First-principles data

Within DFT-HSE06, V₂ZrHfGe₂ (I4mm) (remark: without LO-TO splitting) is found to have a highest zone-center phonon frequency of 298 cm-1.

Within HISS, GaAg₂Sr (R3̄m) (remark: without LO-TO splitting) is found to have a highest zone-center phonon frequency of 167 cm-1.

Sn₃Ge₈Si (P3m1) was studied in DFT-PBEsol (remark: without LO-TO splitting), where its highest zone-center phonon frequency equals 363 cm-1.

SnBa₂Ge (Amm2) (+1.5% equibiaxial strain in (001)) was studied in MACE-MPA-0 (machine-learned potential) (remark: without LO-TO splitting), where its highest zone-center phonon frequency equals 139 cm-1.

K₃HCl₂ (P3̄m1) (-1.5% uniaxial strain parallel to [112̄0]) was studied in DFT-PBEsol (remark: without LO-TO splitting), where its highest zone-center phonon frequency equals 619 cm-1.

Cd₅S₂Se₂Te (Imm2) was studied in DFT-PBEsol (remark: without LO-TO splitting), where its highest zone-center phonon frequency equals 264 cm-1.

Ag₂B₂SeTe₃ (C2) (+1.5% equibiaxial strain in (001)) was studied in DFT-r2SCAN (remark: without LO-TO splitting), where its highest zone-center phonon frequency equals 534 cm-1.

Within PET-OMat-S (machine-learned potential), Ag₂PtNiO₄ (P2/m) (remark: without LO-TO splitting) is found to have a highest zone-center phonon frequency of 611 cm-1.

GaIn₃As₃Sb (Pm) (+1.5% uniaxial strain parallel to [001]) was studied in PET-OMat-S (machine-learned potential) (remark: without LO-TO splitting), where its highest zone-center phonon frequency equals 209 cm-1.

HgLaCsBr₆ (P312) (P = 1 GPa) was studied in DFT-HSE06 (remark: without LO-TO splitting), where its highest zone-center phonon frequency equals 170 cm-1.

Within DFT-r2SCAN, In₇N₂P₄As (R3m) (remark: without LO-TO splitting) is found to have a highest zone-center phonon frequency of 516 cm-1.

Within DFT-PBEsol, Ca₅SSe₄ (Immm) (remark: without LO-TO splitting) is found to have a highest zone-center phonon frequency of 265 cm-1.

PtMn₅ (Cmmm) was studied in DFT-PBEsol (remark: doubtful; without LO-TO splitting), where its highest zone-center phonon frequency equals 275 cm-1.

MgKTeI (P3m1) was studied in PET-OMAD-S (machine-learned potential) (remark: without LO-TO splitting), where its highest zone-center phonon frequency equals 267 cm-1.

Sc₃Ga₂N₅ (R3m) was studied in DFT-r2SCAN (remark: without LO-TO splitting), where its highest zone-center phonon frequency equals 720 cm-1.

trizinc divanadate (P1̄) (P = 10 GPa) was studied in MACE-MPA-0 (machine-learned potential) (remark: without LO-TO splitting), where its highest zone-center phonon frequency equals 846 cm-1.